Calculated properties

NbIrCo4 (F-43m), neutral cobalt vacancy, 24-atom cell, chemical potentials of the pure elements
functional: PET-OMat-S (machine-learned potential)
E_f: 1.2 eV

Ta2WMo2S10, neutral sulfur vacancy (next to 3 Mo) in a sheet, 30-atom cell, chemical potentials of the pure elements
functional: r²SCAN+D3(BJ)
E_f: 3.1 eV

Ta2W2VC5 (I4/mmm), neutral tungsten vacancy, 50-atom cell, chemical potentials of the pure elements
functional: PBEsol
E_f: 1.8 eV

Nb4MoCN4 (P3m1), neutral niobium antisite on the molybdenum site, 40-atom cell, chemical potentials of the pure elements
functional: PBEsol
E_f: -0.9 eV

LiCaSb (Pnma), neutral lithium vacancy, 24-atom cell, chemical potentials of the pure elements
functional: BEEF-vdW
remark: doubtful: it includes the strain energy of another functional's geometry
E_f: 1.4 eV

Na3POS3 (Cmc21), neutral H interstitial, 32-atom cell, from the pure elements
functional: r²SCAN
E_f: 1.8 eV

Rb3CoH6 (Fm-3m), neutral rubidium self-interstitial, 40-atom cell, chemical potentials of the pure elements
functional: PET-OMat-S (machine-learned potential)
E_f: 3.7 eV

La2CoCrO6 (R-3), neutral lanthanum vacancy, 40-atom cell, chemical potentials of the pure elements
functional: r²SCAN
remark: doubtful: it includes the strain energy of another functional's geometry
E_f: 8.4 eV

La2Rh3AuGa4 (P-4m2), neutral gold antisite on the lanthanum site, 30-atom cell, chemical potentials of the pure elements
functional: HSE06
remark: doubtful: it includes the strain energy of another functional's geometry
E_f: 3.2 eV

Rb2K2OBr2 (I4/mmm), neutral potassium antisite on the rubidium site, 35-atom cell, chemical potentials of the pure elements
functional: r²SCAN
E_f: 0.0 eV

Ag2SnSe3 (Fdd2), neutral silver vacancy (site 2 of 3), 24-atom cell, chemical potentials of the pure elements
functional: BLYP+D3(BJ)
remark: doubtful: it includes the strain energy of another functional's geometry
E_f: 0.0 eV

Zr4CO (Pnc2), neutral O vacancy, 24-atom cell, from the pure elements
functional: r²SCAN
E_f: 6.1 eV